First-principles data

r2SCAN predicts that TiCoPdGa [F-43m, cubic] has an absorption cross section per unit volume of a small sphere in water from 400 to 700 nm of 10 μm²/μm³ and an absorption cross section per unit volume of a small sphere in water from 700 to 1350 nm of 5.0 μm²/μm³.